Crystal & Space group & System & Method & Remark & Result \\
\hline
LuSi & Cmcm & stoichiometric crystal & RPBE + transition-state theory with r²SCAN vibrations & the same calculation in r2SCAN missed its lab check on diffusion in compounds; a lower path may exist & E$_a$ of Lu net-transport diffusivity (not tracer) at 300 °C, ∥ c 3.96 eV; log₁₀ of the c-axis Lu diffusivity for net mass transport (not the tracer diffusivity) in cm²/s at 100 °C -54.1; log₁₀ of the c-axis Lu diffusivity for net mass transport (not the tracer diffusivity) in cm²/s at 300 °C -35.4; log₁₀ of the c-axis Lu diffusivity for net mass transport (not the tracer diffusivity) in cm²/s at 400 °C -30.2 \\
Al3Lu & Pm-3m & 0.2 at.% excess Lu & r²SCAN + transition-state theory with r²SCAN vibrations & this method missed its lab check on diffusion in compounds; a lower path may exist & Arrhenius activation energy of the Lu net-transport diffusion coefficient (not the tracer one) at 300 °C 1.73 eV; base-10 logarithm of the net-transport diffusion coefficient of lutetium, as distinct from its tracer value, in cm²/s at 100 °C -27.2; base-10 logarithm of the net-transport diffusion coefficient of lutetium, as distinct from its tracer value, in cm²/s at 300 °C -19.1; base-10 logarithm of the net-transport diffusion coefficient of lutetium, as distinct from its tracer value, in cm²/s at 400 °C -16.8; pre-exponential factor of the net-transport (not tracer) diffusion coefficient of Lu 0.0001 cm²/s; activation volume for net-transport (non-tracer) diffusion of Lu 0.99 atomic volumes \\
Al$_2$Lu & Fd$\bar{3}$m & 0.2 at.% excess Al & PBEsol + transition-state theory with r²SCAN vibrations & the same calculation in r2SCAN missed its lab check on diffusion in compounds; a lower path may exist & Arrhenius activation energy of the Lu net-transport diffusion coefficient (not the tracer one) at 300 °C 1.90 eV; base-10 logarithm of the net-transport diffusion coefficient of lutetium, as distinct from its tracer value, in cm²/s at 100 °C -30.1; base-10 logarithm of the net-transport diffusion coefficient of lutetium, as distinct from its tracer value, in cm²/s at 300 °C -21.2; base-10 logarithm of the net-transport diffusion coefficient of lutetium, as distinct from its tracer value, in cm²/s at 400 °C -18.7 \\